## the gas-phase dissociative electron attachment e⁻ + BMe2(NCO) → BMe(NCO) + CH3⁻
CCSD(T)//ωB97X-D3(BJ) results
remark: not checked against measurements
thermochemical threshold at 0 K: 4.32 eV

## SiH2F adsorbed on Rh(111)
rev-vdW-DF2 results
remark: this method missed its lab check; some starts fell apart, so it may be short-lived
formation energy referenced to gas-phase HF, SiH4 and H2: -2.17 eV

## α-quartz SiO2 (P3221), interstitial Fe, charge +2, spin 2, about C1 symmetry, nucleus: Fe with 5 O at 2.00 to 2.31 Å, part of the defect and with the most spin
HSE06 results
remark: transition-metal guests' couplings missed their lab check; the orbital term is left out, and may be large
isotropic component of the ⁵⁷Fe A tensor: -16.7 MHz
⁵⁷Fe dipolar hyperfine parameter A_dip (A∥ = A_iso + 2A_dip): 5.75 MHz

## vacuum-separated Hf0.5Zr0.5O2 (101) slab containing 8 cation planes and constructed from the non-centrosymmetric orthorhombic structure (space group Pca2_1), polar axis c, Hf and Zr in alternate planes, with 1 × (NH2⁻ added on the positive face and H⁺ added on the negative face) per 37 Å² cell
r²SCAN on r²SCAN+rVV10 geometries results
remark: not checked against measurements
surface energy σ (mean of both faces, relative to the crystal and free NH3 at 0 K): 1.4 J/m^2
E_form from bulk monoclinic P21/c and free molecular NH3 at 0 K: 459.1 meV per cation
total energy of the corresponding bulk phase relative to the bulk m-phase (P21/c): 54.6 meV per cation
E_ads per charge pair put on the faces of the bare film by taking up NH3 (negative if favourable): -2.491 eV

## the aqueous cleavage of the Ge-Ge bond of Ge(OH)3-GeH3 (a cluster model of germanium) by OH⁻, 3 further explicit waters, etchant at 1 mol/L, associative path
LC-ωPBE-D3(BJ)/SMD//B3LYP-D4 results
remark: this method missed its lab check
G(product complex) − G(separated reactants) at 25 °C: 0.4 kJ/mol

## Al-doped, O-deficient tetragonal HfO2 (P42/nmc) with Al on 6.25% of cation sites and compensating vacancies on 1.56% of O sites, clamped to the polar phase's (111) plane at +1% biaxial strain, in its own lowest orientation, one quasi-random Hf30Al2O63 cell
PBEsol results
remark: not checked against measurements; the tetragonal cell is distorted, and is tetragonal only on average
shortest cell edge in the pseudocubic setting: 5.050 Å
length of the middle pseudocubic axis: 5.060 Å
max(apc, bpc, cpc): 5.209 Å

## gas-phase dissociative electron attachment e⁻ + Al(CH2Ph)Cl2 → Al(CH2Ph)Cl + Cl⁻
PBE0-D3(BJ)//ωB97X-D3(BJ) results
remark: not checked against measurements
thermochemical threshold at 0 K: 1.41 eV

## amorphous oxide with a metal composition of In:Ga:Zn = 4:2:3, In atom (bonded to 5 O at 2.09 to 2.24 Å), defect-free, quenched sample 5
r2SCAN results
remark: such values missed their lab check, which had only other elements; a learned potential made the glass
indium-115 quadrupolar coupling C_Q: 162 MHz
asymmetry parameter of the nuclear quadrupole interaction: 0.73

## aqueous cleavage of the Hf-O bond of Hf(OH)3-OAl(OH)2(H2O) (a cluster model of doped or mixed HfO2) by F⁻, 3 further explicit waters, etchant at 1 mol/L, a path on which the metal first binds the new group
ωB97M-V/C-PCM//B3LYP-D4 results
remark: this method missed its lab check; the metal has fewer neighbors than in many solids, so may react far more easily than its film; the metal may hold too few waters; ωB97M-V's barriers on metals are below measured ones; forms with a further bridge, which can be much lower, were left out
Gibbs free energy of activation ΔG‡ at 25 °C for the greatest climb from the reactants or any previously reached minimum: 71.6 kJ/mol
log10 of the Eyring rate constant per bond (s⁻¹) at 25 °C and 1 M etchant: 0.3

## wurtzite Al0.67Sc0.33N alloyed with B at 8.33% of the cation sites, (0001) film at -2% biaxial strain, one quasi-random Al28Sc16B4N48 cell
PBEsol results
remark: the same calculation in r2SCAN+rVV10 missed its lab check
piezoelectric coupling coefficient kt^2: 9.0 %

## monoclinic HfO2 (#14), Ti-vacancy pair (TiHf–VO), charge +1, spin 1/2, on the O site with 3 Hf at a mean 2.08 Å, about C1 symmetry, nucleus: O with 2 Hf at 2.00 to 2.10 Å and 1 Ti at 2.11 Å, 2.11 Å from the atom with the most spin
DD-PBE0 on HSE06 geometries results
¹⁷O A_iso: 3.67 MHz
anisotropic ¹⁷O hyperfine coupling constant b (A∥ = a + 2b): -2.39 MHz
¹⁷O CQ: 1.99 MHz
Voronoi atomic spin population ρ: 0.017 electrons

## uncovered Cu(111) compared with a NH2/NH3 (3:1)-terminated AlN(0001) surface, one group per top Al atom, initial uptake of (cyclopentadienyl)tris(dimethylamido)hafnium with no inhibitor, precursor at 10 Pa
transition-state theory on r²SCAN+rVV10 (no better than guessing on published processes) results
remark: this method missed its lab check on sticking probabilities; first steps on ideal surfaces, not a film's selectivity; this approach missed its lab check on selectivity; uptake on AlN may be too high; uptake on Cu(111) may be too high
log10 of the uptake rate ratio of Cu(111) to AlN at 150 °C: 25.0
log10 of the uptake rate ratio of Cu(111) to AlN at 250 °C: 21.7
log10 of the uptake rate ratio of Cu(111) to AlN at 350 °C: 18.9

## clean Cu(111), reaction [C4H9S]* + Hf(NMe2)4 → NMe2* + [C4H9S]Hf(NMe2)3* (Hf(NMe2)4 = tetrakis(dimethylamido)hafnium) at a full inhibitor layer of diethyl sulfide (bound by Et2S → C4H9S* + ½ H2; 2.7 per nm²), less one molecule per cell,, 1.48 nm² cell, gas at 10 Pa
transition-state theory on optB88-vdW//r²SCAN+rVV10 results
remark: not checked against measurements; with estimated vibrations
log10[k(250 °C)/s⁻¹] for the adsorbed precursor state reacting: -7.6

## reactant complex of the gas-phase abstraction Ir(acac)(CO)2 + OH → Ir(CH3C(O)CHC(CH2)O)(CO)2 + H2O, doublet; acac: acetylacetonate
PBE0-D3(BJ)//ωB97X-D3(BJ) results
remark: not checked against measurements
enthalpy at 298 K with respect to the infinitely separated reactants: -98.9 kJ/mol

## amorphous Si3N4 with 4.3 NH2 and 4.3 NH per 100 Å² of surface, reaction phenol → OPh* + H* (by O-H scission, opening one of the surface's Si-N bonds), 1.16 nm² cell, gas at 10 Pa
transition-state theory on ωB97M-V//r²SCAN+rVV10 results
remark: r2SCAN+rVV10 missed its lab check on sticking probabilities; its edge-sharing tetrahedra may be unusually reactive; one patch of a glass that a learned potential made; the product can fall back, so it assumes a further step that takes 1 s; the slab has a lower form
lg(r_net / s⁻¹) per site, competing pathways excluded, T = 150 °C: -3.8
lg(r_net / s⁻¹) per site, competing pathways excluded, T = 250 °C: -3.3
lg(r_net / s⁻¹) per site, competing pathways excluded, T = 350 °C: -3.0
lg(r_net / s⁻¹) per site, competing pathways excluded, T = 450 °C: -3.8

## Mg-doped, O-deficient tetragonal HfO2 (P42/nmc) with Mg on 3.12% of cation sites and compensating vacancies on 1.56% of O sites, clamped to the polar phase's (111) plane at -3% biaxial strain, in its own lowest orientation, one quasi-random Hf31MgO63 cell
LDA results
remark: not checked against measurements; the tetragonal cell is distorted, and is tetragonal only on average
average ion-clamped dielectric constant ε∞: 4.93

## carbon replacing one titanium atom 2.8 Å below the C54 TiSi2(131) surface terminated by silicon and titanium, axes a < b < c, C relaxes off the site
r²SCAN+rVV10 on rescaled rev-vdW-DF2 geometries results
remark: the same calculation in rev-vdW-DF2 missed its lab check on pure metals; metastable, as a structure with a displaced host atom lies over 1 eV lower
E_sub (C from CH4(g) − 2 H2(g), Ti to Ti(s)): 6.42 eV
energy change on moving the impurity to this site from an equivalent site 4.6 Å below the surface: -0.23 eV

## Pt–CH3 bond cleavage in adsorbed Pt(CH3) to give adsorbed fragments on Si-terminated PtSi(011) (lattice constants b < a < c)
rev-vdW-DF2 results
remark: the barrier may be too low, as DFT didn't follow the whole path; an earlier saddle may be higher
TS Pt···C distance (bond cleavage): 2.85 Å
rigid-slab imaginary frequency at the first-order saddle point, given as a positive number: 23 1/cm
transition-state net Bader charge of the adsorbate: -1.38 e
ZPE correction to the forward barrier: -0.01 eV

## FE BaTiO3 (tetragonal, P4mm, (001) orientation) between the Co-terminated faces of two CoAl(001) electrodes shorted together, 16 cation planes thick, ending in TiO2 below and BaO above, CsCl-type CoAl strained to fit the film, abrupt single-domain model, polarized toward the top interface
PBEsol with a finer k-mesh on r²SCAN+rVV10 geometries results
remark: the same calculation in HSE06 missed its lab check; carriers spilled into the film in r2SCAN+rVV10, so barriers and fields reflect a pinned band edge, not the interface
electron Schottky barrier height with polarization pointing away from the interface: 0.38 eV
electron Schottky barrier height with polarization pointing toward the interface: -0.14 eV
p-type SBH (polarization away from the interface): 1.43 eV
Φp (P pointing toward the interface): 1.94 eV

## gaseous GeH2Et2⁺, doublet, cation of: diethylgermane
ωB97X-D3(BJ) results
Ge–H distance (center to ligand): 1.528 Å
shortest Ge–C bond length (central atom to ligand): 1.926 Å
longest center-to-ligand Ge–C distance: 2.265 Å
∠C–Ge–C: 101 degrees
smallest C–Ge–H bond angle: 97 degrees
largest carbon–germanium–hydrogen bond angle: 119 degrees

## vacant O site near the boundary between non-crystalline Al2O3 and non-crystalline InGaZn4O7, 0.4 Å into the amorphous Al2O3 from interface 2, total charge +2, reaction: H in the O vacancy + H on a nearby anion → the vacancy + H2
HISS results
remark: one path at one site in one model; not checked against measurements
reaction energy: 0.73 eV

## 2H-MoS2:V (P63/mmc, [V] = 3.7×10²⁰ cm⁻³, 2% of Mo sites), bulk layered crystal, periodic array of neutral dopants, at the undoped r2SCAN+rVV10 lattice, no spin-orbit coupling
LAK on r²SCAN+rVV10 geometries results
remark: not checked against measurements
distance of the Fermi level below the top of the valence band when as many holes are added to the undoped host's rigid bands: 0.243 eV
rigid-band DOS at EF of the host at the same p-type carrier concentration: 2.3e+21 per eV per cm³

## Al,Ce-codoped polar orthorhombic (Pca2_1) Hf0.5Zr0.5O2 with Al on 6.25% and Ce on 3.12% of the cation sites and compensating vacancies on 1.56% of the O sites, stress-free, one quasi-random Zr15Hf14Al2CeO63 cell
r²SCAN+rVV10 results
remark: not checked against measurements
average ion-clamped dielectric constant ε∞: 4.89

## gaseous Rh(NH2)2, name: diamidorhodium
PBE0-D3(BJ)//ωB97X-D3(BJ) results
relative electronic energy of the quartet state (doublet = 0): 0.37 eV